Calculations on SrPbTi2O6 [Pmm2] with MACE-MPA-0 (machine-learned potential) yield a formation energy of -2.9 eV per atom. Calculations on BN [Fmm2] (-2.4% uniaxial strain along [100]) with GFN1-xTB (tight binding) yield an average electron effective mass of 0.93 mₑ. Calculations on hexagonal Mo1 Te4 W1 [P-6m2, #187] with r2SCAN+rVV10 (remark: doubtful) yield an average electron effective mass of 0.48 mₑ. Calculations on rhombohedral Ni1 Se2 Zn1 [R-3m, #166] (biaxial ε_∥ = -1.6%, (0001) plane) with PET-OMat-S (machine-learned potential) yield a strain energy per atom of 3.265 meV per atom and a mean in-plane stress (negative in compression) of -1.931 GPa. Calculations on an ultrathin sheet of Br1 N1 Sn2 (uniaxial strain ε_yy = +1.6%, y in-plane and ⊥ shortest lattice vector) with PBE yield a unit cell dimension a of 3.668 Å, a b lattice parameter of 4.818 Å, an average nearest-neighbor distance of 2.385 Å, an out-of-plane distance between the outermost atoms of 8.604 Å, a smallest first-neighbour distance of nitrogen of 2.224 Å and a longest center-to-vertex distance in the N coordination polyhedron of 2.293 Å. With PET-OMat-S (machine-learned potential), we obtain for V2STe2 [P-6m2] (+3.6% shear strain between [1-100] and [11-20]) a strain energy per atom of 0.974 meV per atom and a σ_shear of 0.425 GPa. With r²SCAN, we obtain for TaVN [P3m1] (remark: doubtful: it includes the strain energy of another functional's geometry) a formation energy of -0.9 eV per atom. Calculations on Al2PAs [R3m] (+4.5% biaxial strain in the (0001) plane, other dimensions held) with PBEsol yield a strain energy per atom of 47.92 meV per atom and a mean in-plane stress (negative in compression) of 7.197 GPa.